Calculations on AgAl (space group P3m1, trigonal) with DFT-PBE yield a density of states within about 0.2 eV of the Fermi energy of 0.277 states/eV per atom and an average band velocity magnitude at EF of 8.068 10⁵ m/s. Calculations on Cu3PSb (space group P-6m2, hexagonal) (cell parameters taken from Cu3PAs) with PBE+D3 yield a density of states within about 0.2 eV of the Fermi energy of 0.657 states/eV per atom. Calculations on TiVSi4 (space group F222, orthorhombic) (ε_biax = -1% in the (100) plane) with DFT-r2SCAN yield a density of states within about 0.2 eV of the Fermi energy of 0.292 states/eV per atom, an E(ε) − E(0) of 3.612 meV per atom and a mean in-plane stress σ∥ (positive = tensile) of -4.413 GPa. Calculations on TaMoSe2Te2 (space group P3m1, trigonal) (ε_biax = +1.6% in the (0001) plane) with rev-vdW-DF2 yield a density of states within about 0.2 eV of the Fermi energy of 0.524 states/eV per atom, an E(ε) − E(0) of 5.939 meV per atom and a mean in-plane stress σ∥ (positive = tensile) of 2.543 GPa.